With r²SCAN+rVV10 with HSE06 band edges, we obtain for an AlInAs<sub>2</sub>(100) [zincblende (110)]/zinc gallate (110) stack, coincidence cell 2 a VBO (AlInAs<sub>2</sub> relative to ZnGa<sub>2</sub>O<sub>4</sub>) of 3.15 eV and a CBO (AlInAs<sub>2</sub> relative to ZnGa<sub>2</sub>O<sub>4</sub>) of 0.130 eV. Calculations on boron subarsenide (10-11) covered by TiAlN<sub>2</sub>(001) [rock salt (100)] with r²SCAN+rVV10 (remark: this method failed a lab check: work of separation) yield a work of separation of 2.31 J/m^2. With DD-r²SCANH with spin-orbit coupling, we obtain for zinc-blende ZnSe in F-43m, no. 216 a DD-r²SCANH direct–fundamental gap difference E<sub>g</sub>,dir − E<sub>g</sub> of 0.00 eV. With r²SCAN+rVV10, we obtain for Ca<sub>4</sub>As<sub>2</sub>O(001) covered by tantalum diantimonide (10-1) a shortest interatomic distance across the interface of 2.67 Å and an interface dipole of 1.74 eV. Calculations on Fm-3m Au(110) on Fm-3m PbF2(110) with r²SCAN+rVV10 yield a shortest interatomic distance across the interface of 2.54 Å and an interface dipole of 1.14 eV. With DFT (r2SCAN), we obtain for Y<sub>4</sub>Ti<sub>3</sub>SnO<sub>14</sub> in R-3m, no. 166 a shear elastic modulus of 108 GPa and an elastic modulus of 274 GPa. With r²SCAN+rVV10 with HSE06 band edges, we obtain for I-4 ZnGa2S4(100) on P4/nmm Ba2OTe(001) a VBO (ZnGa<sub>2</sub>S<sub>4</sub> relative to Ba<sub>2</sub>OTe) of -2.98 eV and a CBO (ZnGa<sub>2</sub>S<sub>4</sub> relative to Ba<sub>2</sub>OTe) of -1.82 eV. With r²SCAN+rVV10, we obtain for germanium(111) covered by magnesium stannide (111) a work of separation of 1.21 J/m^2, a shortest interatomic distance across the interface of 2.64 Å and an interface dipole of -1.89 eV. With DFT (r2SCAN), we obtain for Ti<sub>6</sub>AlSn in P2<sub>1</sub>/m, no. 11 a crystal density of 5.17 g/cm³, a signed distance to the hull of all other phases (positive above) of 10 meV atom⁻¹, an atomization energy per atom of 4.68 eV/atom and a Fermi-level density of states of 0.55 per eV per atom. With r²SCAN+rVV10, we obtain for beryllium selenide (110) covered by boron suboxide (01-12) a work of separation of 1.90 J/m^2, a shortest interatomic distance across the interface of 1.62 Å and an interface dipole of 0.509 eV. With r²SCAN+rVV10, we obtain for iron diarsenide (101) covered by Sr<sub>2</sub>Nb<sub>5</sub>O<sub>9</sub>(001) a shortest interatomic distance across the interface of 2.24 Å and an interface dipole of -1.54 eV. With r²SCAN+rVV10 with HSE06 band edges, we obtain for a zinc selenide (110)/lutetium oxide (110) stack a VBO (ZnSe relative to Lu<sub>2</sub>O<sub>3</sub>) of 1.56 eV and a CBO (ZnSe relative to Lu<sub>2</sub>O<sub>3</sub>) of -1.82 eV.